We ran PET-OMat-S (machine-learned potential) on cubic Au7Ge (space group Fm-3m, no. 225) and found that its longitudinal wave velocity of the polycrystalline aggregate is 2.565 km/s, its S-wave velocity of the polycrystalline material is 0.315 km/s and its elastic Debye temperature θ_D is 40.89 K.

When cubic LuMn6Se8 (space group Fm-3m, no. 225) is calculated with PET-OMat-S (machine-learned potential) (remark: not the ground state), the longitudinal wave velocity of the polycrystalline aggregate is 3.488 km/s, the S-wave velocity of the polycrystalline material is 1.608 km/s and the elastic Debye temperature θ_D is 174.1 K.

When Co3PtNi2 (space group P2/m) is calculated with GGA-PBEsol, the longitudinal wave velocity of the polycrystalline aggregate is 5.793 km/s, the S-wave velocity of the polycrystalline material is 3.191 km/s and the elastic Debye temperature θ_D is 471.0 K.

When cubic Ge6SiO8 (space group F-43m, no. 216) is calculated with SevenNet-0 (machine-learned potential), the longitudinal wave velocity of the polycrystalline aggregate is 3.902 km/s, the S-wave velocity of the polycrystalline material is 2.190 km/s and the elastic Debye temperature θ_D is 284.9 K.

When tetragonal VRuCoAl (space group P4mm, no. 99) is calculated with r2SCAN meta-GGA, the longitudinal wave velocity of the polycrystalline aggregate is 6.898 km/s, the S-wave velocity of the polycrystalline material is 3.906 km/s and the elastic Debye temperature θ_D is 556.0 K.

We ran r2SCAN meta-GGA on orthorhombic PdFe5B2 (space group Immm, no. 71) and found that its longitudinal wave velocity of the polycrystalline aggregate is 6.057 km/s, its S-wave velocity of the polycrystalline material is 3.129 km/s and its elastic Debye temperature θ_D is 472.1 K.

We ran r2SCAN meta-GGA on cubic TiMo15 (space group Pm-3m, no. 221) and found that its longitudinal wave velocity of the polycrystalline aggregate is 6.592 km/s, its S-wave velocity of the polycrystalline material is 3.542 km/s and its elastic Debye temperature θ_D is 471.3 K.

When cubic PuMg2 (space group Fd-3m, no. 227) is calculated with PET-OMat-S (machine-learned potential), the longitudinal wave velocity of the polycrystalline aggregate is 3.197 km/s, the S-wave velocity of the polycrystalline material is 1.833 km/s and the elastic Debye temperature θ_D is 206.2 K.

When cubic V2CoMg (space group F-43m, no. 216) is calculated with PET-OMat-S (machine-learned potential), the longitudinal wave velocity of the polycrystalline aggregate is 5.751 km/s, the S-wave velocity of the polycrystalline material is 2.783 km/s and the elastic Debye temperature θ_D is 388.5 K.

We ran r2SCAN meta-GGA on MnReB8 (space group P2/m) (on the lattice of MnFeB8) and found that its longitudinal wave velocity of the polycrystalline aggregate is 10.07 km/s, its S-wave velocity of the polycrystalline material is 6.051 km/s and its elastic Debye temperature θ_D is 1034 K.

We ran GGA-PBEsol on orthorhombic SnVF5 (space group Immm, no. 71) (FM ordering) and found that its longitudinal wave velocity of the polycrystalline aggregate is 5.236 km/s, its S-wave velocity of the polycrystalline material is 2.433 km/s and its elastic Debye temperature θ_D is 323.5 K.

When cubic Ag9NTe3 (space group Pm-3m, no. 221) is calculated with PET-MAD-S 1.6 (machine-learned potential), the longitudinal wave velocity of the polycrystalline aggregate is 3.021 km/s, the S-wave velocity of the polycrystalline material is 1.080 km/s and the elastic Debye temperature θ_D is 132.1 K.

We ran SevenNet-l3i5 (machine-learned potential) on cubic ordered NbW0.5Mo0.5 (space group Fm-3m, no. 225) and found that its longitudinal wave velocity of the polycrystalline aggregate is 5.002 km/s, its S-wave velocity of the polycrystalline material is 1.913 km/s and its elastic Debye temperature θ_D is 250.8 K.

We ran GGA-PBEsol on MoMnIr2 (space group P4/mmm) and found that its longitudinal wave velocity of the polycrystalline aggregate is 5.962 km/s, its S-wave velocity of the polycrystalline material is 3.487 km/s and its elastic Debye temperature θ_D is 482.4 K.

We ran r2SCAN meta-GGA on tetragonal Fe2InSi (space group P4/mmm, no. 123) (remark: doubtful: it relaxed to a cell whose proportions differ from the given one's by over 8%) and found that its longitudinal wave velocity of the polycrystalline aggregate is 5.120 km/s, its S-wave velocity of the polycrystalline material is 2.639 km/s and its elastic Debye temperature θ_D is 367.5 K.

We ran PET-OMAD-S (machine-learned potential) on cubic Ag12In3Bi (space group Im-3m, no. 229) and found that its longitudinal wave velocity of the polycrystalline aggregate is 3.359 km/s, its S-wave velocity of the polycrystalline material is 1.388 km/s and its elastic Debye temperature θ_D is 177.7 K.